First-principles data

PBEsol+DMFT predicts that a neutral Se-site vacancy (next to 1 Ga and 3 Mn) in Mn3GaVSe8 [R3m] (26-atom simulation cell) has a largest long-lived d-shell local moment in the paramagnetic state of 3.805 μB and a largest instantaneous d-shell magnetic moment of 3.938 μB.

PBEsol+DMFT gives a Pt-for-Ni substitution (next to 12 Ni) in Ni7Zn [Fm-3m] (1/28 substitution) a largest long-lived d-shell local moment in the paramagnetic state of 0.264 μB and a largest instantaneous d-shell magnetic moment of 1.043 μB.

PBEsol+DMFT gives HfNiAuAl [P-3m1] a largest long-lived d-shell local moment in the paramagnetic state of 0.062 μB and a largest instantaneous d-shell magnetic moment of 1.021 μB.

PBEsol+DMFT gives the (11-20) CoNi surface [P-6m2] (4.9 Å thick film) a largest long-lived d-shell local moment in the paramagnetic state of 1.669 μB, a largest instantaneous d-shell magnetic moment of 1.893 μB and a quasiparticle mass renormalisation of 3.576.

PBEsol+DMFT gives In substituting for Ga in NbCo2Ga [Fm-3m] (1 in 8) a largest long-lived d-shell local moment in the paramagnetic state of 0.586 μB and a largest instantaneous d-shell magnetic moment of 1.701 μB.

PBEsol+DMFT gives the (110) Fe3AlSi2 surface [P4/mmm] (3.9 Å thick film) a largest long-lived d-shell local moment in the paramagnetic state of 1.394 μB, a largest instantaneous d-shell magnetic moment of 2.087 μB and a quasiparticle mass renormalisation of 3.045.

PBEsol+DMFT gives vanadium trioxide [C2/m] a largest long-lived d-shell local moment in the paramagnetic state of 1.316 μB, a largest instantaneous d-shell magnetic moment of 1.936 μB and a quasiparticle mass renormalisation of 3.714.

PBEsol+DMFT predicts that ZrW2MoN2 [P4mm] has a largest long-lived d-shell local moment in the paramagnetic state of 0.087 μB, a largest instantaneous d-shell magnetic moment of 1.743 μB and a quasiparticle mass renormalisation of 1.027.

PBEsol+DMFT gives a film with its surfaces parallel to the (100) planes of Ru4Ir4Co (thickness ≈ 8 Å, indices referred to the ordered cell, Pt substituted for the outermost Ir) a largest long-lived d-shell local moment in the paramagnetic state of 0.620 μB, a largest instantaneous d-shell magnetic moment of 1.660 μB and a quasiparticle mass renormalisation of 1.340.

PBEsol+DMFT gives Sr3NbTi2O9 [P-3m1] a largest long-lived d-shell local moment in the paramagnetic state of 0.139 μB and a largest instantaneous d-shell magnetic moment of 1.423 μB.

PBEsol+DMFT gives a film with its surfaces parallel to the (11-20) planes of BaPdAs (thickness ~9 Å, Co replacing the outermost Pd atoms) a largest long-lived d-shell local moment in the paramagnetic state of 1.786 μB and a largest instantaneous d-shell magnetic moment of 1.917 μB.

PBEsol+DMFT predicts that the (111) Cu3Au-type MnPd3 surface (6.7 Å thick film) has a largest long-lived d-shell local moment in the paramagnetic state of 4.183 μB and a largest instantaneous d-shell magnetic moment of 4.253 μB.

PBEsol+DMFT predicts that anti-CdI2-type dititanium monoxide has a largest long-lived d-shell local moment in the paramagnetic state of 0.073 μB and a largest instantaneous d-shell magnetic moment of 1.575 μB.

PBEsol+DMFT predicts that LiTiIrSn [F-43m] has a largest long-lived d-shell local moment in the paramagnetic state of 0.053 μB and a largest instantaneous d-shell magnetic moment of 1.605 μB.

PBEsol+DMFT predicts that the (110) surface of MnPd2In [Fm-3m] (8.9 Å film) has a largest long-lived d-shell local moment in the paramagnetic state of 4.098 μB and a largest instantaneous d-shell magnetic moment of 4.157 μB.

PBEsol+DMFT gives H3Fe2O3Cl [R-3m] a largest long-lived d-shell local moment in the paramagnetic state of 3.869 μB and a largest instantaneous d-shell magnetic moment of 3.886 μB.

PBEsol+DMFT gives a vanadium-for-Mn substitution in MnCoGe [P63/mmc] (doped with 16.7% vanadium) a largest long-lived d-shell local moment in the paramagnetic state of 2.826 μB and a largest instantaneous d-shell magnetic moment of 3.146 μB.

PBEsol+DMFT gives LiNbSe3 [R-3] a largest long-lived d-shell local moment in the paramagnetic state of 0.023 μB and a largest instantaneous d-shell magnetic moment of 1.661 μB.

PBEsol+DMFT predicts that C substituting for O (5-fold site) in KBa3Ru2O9 [P-3m1] (1 in 18) (remark: not the ground state) has a largest long-lived d-shell local moment in the paramagnetic state of 1.959 μB and a largest instantaneous d-shell magnetic moment of 2.398 μB.

PBEsol+DMFT predicts that the (100) LaPd2GaGe surface [P4/nmm] (4.3 Å thick film) has a largest long-lived d-shell local moment in the paramagnetic state of 0.019 μB, a largest instantaneous d-shell magnetic moment of 0.771 μB and a quasiparticle mass renormalisation of 1.008.

PBEsol+DMFT predicts that ZrNiCuAl [P-6m2] has a largest long-lived d-shell local moment in the paramagnetic state of 0.066 μB and a largest instantaneous d-shell magnetic moment of 1.007 μB.

PBEsol+DMFT predicts that IrRh2Co4 [C2/m] has a largest long-lived d-shell local moment in the paramagnetic state of 0.816 μB, a largest instantaneous d-shell magnetic moment of 1.667 μB and a quasiparticle mass renormalisation of 1.914.

PBEsol+DMFT gives a neutral Ga antisite on the Ir site in Mn2IrCo3Ga2 [P-4m2] (32-atom simulation cell) a largest long-lived d-shell local moment in the paramagnetic state of 3.386 μB and a largest instantaneous d-shell magnetic moment of 3.579 μB.

PBEsol+DMFT gives HfCrAl4 [Pmma] a largest long-lived d-shell local moment in the paramagnetic state of 1.124 μB, a largest instantaneous d-shell magnetic moment of 2.236 μB and a quasiparticle mass renormalisation of 2.213.

PBEsol+DMFT gives a Pd-for-Cu substitution in stannite-type CZGSe (1/8 substitution) a largest long-lived d-shell local moment in the paramagnetic state of 0.023 μB and a largest instantaneous d-shell magnetic moment of 0.462 μB.

PBEsol+DMFT gives a film with its surfaces parallel to the (100) planes of Fe2Co3Ni2 (slab thickness of about 8 Å, surface indexed in the ordered cell) a largest long-lived d-shell local moment in the paramagnetic state of 2.766 μB and a largest instantaneous d-shell magnetic moment of 2.901 μB.

PBEsol+DMFT predicts that NiVO4 [Imma] has a largest long-lived d-shell local moment in the paramagnetic state of 0.930 μB and a largest instantaneous d-shell magnetic moment of 1.430 μB.

PBEsol+DMFT gives MnRh4NiGa2 [P4/mmm] a largest long-lived d-shell local moment in the paramagnetic state of 3.840 μB and a largest instantaneous d-shell magnetic moment of 3.969 μB.

PBEsol+DMFT predicts that the (101) surface of ZrCo2Ni4 [I4/mmm] (7.3 Å film) has a largest long-lived d-shell local moment in the paramagnetic state of 1.046 μB, a largest instantaneous d-shell magnetic moment of 1.674 μB and a quasiparticle mass renormalisation of 2.274.

PBEsol+DMFT gives Cu3Au-type CrPt3 a largest long-lived d-shell local moment in the paramagnetic state of 3.506 μB and a largest instantaneous d-shell magnetic moment of 3.755 μB.

PBEsol+DMFT predicts that a Zn-for-Al substitution in NiCu2Al [P4/mmm] (doped with 25% zinc) has a largest long-lived d-shell local moment in the paramagnetic state of 0.053 μB and a largest instantaneous d-shell magnetic moment of 0.945 μB.

PBEsol+DMFT predicts that the (110) nickel(II) molybdate surface [Cmcm] (14.1 Å thick film) has a largest long-lived d-shell local moment in the paramagnetic state of 1.854 μB and a largest instantaneous d-shell magnetic moment of 1.899 μB.